{"formula": "pristine Ru(0001)", "case": "dicarbonyl(cyclopentadienyl)cobalt adsorbed on a full inhibitor layer of acetylacetone (enol) (bound by Hacac → C5H7O2* + ½ H2; 2.5 per nm²), 1.57 nm² cell", "xc": "r2SCAN+rVV10", "remark": "not checked against measurements; it binds more strongly between the inhibitors", "adsorption energy for molecular (undissociated) adsorption, negative if favourable [eV]": -0.75}
{"formula": "pristine Mo(110)", "case": "isopropanol adsorbed, 1.12 nm² cell", "xc": "optB88-vdW//r2SCAN+rVV10", "remark": "not checked against measurements", "adsorption energy for molecular (undissociated) adsorption, negative if favourable [eV]": -1.08}
{"formula": "amorphous WO3 with 4.1 OH per nm² (a model of tungsten's native oxide)", "case": "HfCl4 adsorbed on a full inhibitor layer of bis(dimethylamino)dimethylsilane (bound by SiMe2(NMe2)2 + 2 H* → SiC4H13N* + C2H7N; 2.0 per nm²), less one molecule per cell,, 1.46 nm² cell", "xc": "HSE06-D3(BJ)//r2SCAN+rVV10", "remark": "not checked against measurements; one patch of a glass that a learned potential made", "adsorption energy for molecular (undissociated) adsorption, negative if favourable [eV]": -2.06}
{"formula": "a-Si₃N₄ with 4.3 NH₂/nm² and 4.3 NH/nm²", "case": "HfCl4 adsorbed on a full inhibitor layer of dichlorodimethylsilane (bound by SiMe2Cl2 + H* → SiC2H6Cl* + HCl; 2.6 per nm²), 1.16 nm² cell", "xc": "rev-vdW-DF2//r2SCAN+rVV10", "remark": "not checked against measurements; one patch of a glass that a learned potential made; the slab has a lower form", "adsorption energy for molecular (undissociated) adsorption, negative if favourable [eV]": -0.52}
{"formula": "clean (100) surface of TiN", "case": "HfCl4 adsorbed on a full inhibitor layer of butylphosphonic acid (bound by BuPO3H2 → PC4H10O3* + ½ H2; 5.6 per nm²), 1.78 nm² cell", "xc": "optB88-vdW//r2SCAN+rVV10", "remark": "not checked against measurements; its electronic state is in doubt", "adsorption energy for molecular (undissociated) adsorption, negative if favourable [eV]": -0.43}
{"formula": "pristine W(110)", "case": "HfCl4 adsorbed on a full inhibitor layer of CF3COOH (bound by CF3COOH → C2OF3* + O* + ½ H2; 3.4 per nm²), 1.48 nm² cell", "xc": "r2SCAN+rVV10", "remark": "not checked against measurements", "adsorption energy for molecular (undissociated) adsorption, negative if favourable [eV]": -1.26}
{"formula": "a-TiO₂ with a surface OH coverage of 4.1 per nm²", "case": "bis(ethylcyclopentadienyl)ruthenium adsorbed on a full inhibitor layer of ethanol (bound by EtOH + OH* → C2H5O* + H2O; 4.1 per nm²), 1.46 nm² cell", "xc": "optB88-vdW//r2SCAN+rVV10", "remark": "not checked against measurements; one patch of a glass that a learned potential made", "adsorption energy for molecular (undissociated) adsorption, negative if favourable [eV]": -1.00}
{"formula": "a-HfO₂ with a surface OH coverage of 6.7 per nm²", "case": "bis(cyclopentadienyl)dimethylhafnium adsorbed on a full inhibitor layer of (dimethylamino)trimethylsilane (bound by SiMe3(NMe2) + H* → SiC3H9* + C2H7N; 2.5 per nm²), 1.19 nm² cell", "xc": "optB88-vdW//r2SCAN+rVV10", "remark": "not checked against measurements; one patch of a glass that a learned potential made", "adsorption energy for molecular (undissociated) adsorption, negative if favourable [eV]": -1.01}
{"formula": "model SiOCH: methylated a-SiO₂, 2.8 Si-CH₃ nm⁻², 1.4 OH nm⁻²", "case": "butylsilane adsorbed, 1.45 nm² cell", "xc": "HSE06-D3(BJ)//r2SCAN+rVV10", "remark": "not checked against measurements; one patch of a glass that a learned potential made; the slab may have a lower form", "adsorption energy for molecular (undissociated) adsorption, negative if favourable [eV]": -0.73}
{"formula": "pristine Cu(111)", "case": "RuO4 adsorbed on a full inhibitor layer of 1,3-dimethylimidazol-2-ylidene (bound by IMe → C5H7N2* + ½ H2; 3.4 per nm²), less one molecule per cell,, 1.48 nm² cell", "xc": "optB88-vdW//r2SCAN+rVV10", "remark": "not checked against measurements; the inhibitors move aside, over an unknown barrier", "adsorption energy for molecular (undissociated) adsorption, negative if favourable [eV]": -3.14}
{"formula": "Cl-terminated Si₀.₅Ge₀.₅(100)-(2×1) (one Cl per dimer atom)", "case": "AsH3 adsorbed, 1.22 nm² cell", "xc": "r2SCAN+rVV10", "remark": "not checked against measurements; one random arrangement of the alloy", "adsorption energy for molecular (undissociated) adsorption, negative if favourable [eV]": -0.16}
{"formula": "amorphous Al2O3 with 7.2 OH per nm²", "case": "methoxo(methyl)bis(methylcyclopentadienyl)hafnium adsorbed, 2.22 nm² cell", "xc": "ωB97M-V//r2SCAN+rVV10", "remark": "not checked against measurements; includes a rearrangement of the surface; one patch of a glass that a learned potential made; the slab has a lower form", "adsorption energy for molecular (undissociated) adsorption, negative if favourable [eV]": -1.59}
{"formula": "hydroxylated monoclinic ZrO2(-111), with 4.5 bridging OH per nm²", "case": "tricarbonyl(trimethylenemethane)ruthenium adsorbed on a full inhibitor layer of acetic acid (bound by AcOH + OH* → C2H3O2* + H2O; 4.5 per nm²), 1.33 nm² cell", "xc": "optB88-vdW//r2SCAN+rVV10", "remark": "not checked against measurements", "adsorption energy for molecular (undissociated) adsorption, negative if favourable [eV]": -0.89}
{"formula": "AlN(0001) surface terminated by NH₂ on three quarters of the top Al and by NH₃ on the remaining quarter", "case": "bis(acetylacetonato)dicarbonylruthenium adsorbed, 1.00 nm² cell", "xc": "HSE06-D3(BJ)//r2SCAN+rVV10", "remark": "not checked against measurements; crowded by its periodic images; the polar slab has an unscreened field", "adsorption energy for molecular (undissociated) adsorption, negative if favourable [eV]": -0.79}